First-principles data

Crystal	Symmetry	System	Theory	Remark	Result
NbW3S4Te4	Pm, monoclinic	sulfur-site chlorine (site 2 of 4), 1 out of 8	optB88-vdW	-	average DOS within approximately ±0.4 eV of the Fermi level 0.321 states/eV per atom
ZrTiB	Cm, monoclinic	-	mBEEF	-	average DOS within approximately ±0.4 eV of the Fermi level 0.759 states/eV per atom; enthalpy of mixing ΔH_mix from the C2/m end members Zr2B and Ti2B 53.38 meV/atom
Mg2GaGe	P21/m, monoclinic	(010) surface plane, 4.0 Å thick film	r2SCAN	-	electron affinity (EA) 3.9 eV
Nb2PtRh5	Fmm2, orthorhombic	dopants close together	PBEsol	-	E(pair) − E(isolated defects) 0.093 eV
CaRuCoAs2	I-4m2, tetragonal	(100) surface plane, 7.9 Å thick film	HSE12s	doubtful: it includes the strain energy of another functional's geometry	surface energy per unit area 1.4 J/m^2
TaSnSSe3	Pm, monoclinic	sheet, thickness of 4 layers	HSE06+D3(BJ)	doubtful	work function 5.2 eV
Rb2KRhCl6	P-3m1, trigonal	neutral hydrogen interstitial defect, supercell size: 30 atoms, reference: pure elements	r2SCAN	-	E_form 1.1 eV
ScNbGe	-	(001) film, about 7 Å thick (on the ordered crystal's own axes)	r2SCAN	-	work function 2.4 eV